[r2SCAN meta-GGA] 4H-SiC, (N_C–C_Si) defect complex, 4H polytype, charge -1, Cs symmetry, atom: the defect's N, with 3 Si as neighbours: Einstein frequency along the stiffest axis (all other atoms fixed) = 765 1/cm, Einstein-oscillator wavenumber ν̃_E for one atom vibrating along its second-stiffest axis in an otherwise rigid lattice = 758 1/cm, ν̃_E (softest axis, all other atoms fixed) = 459 1/cm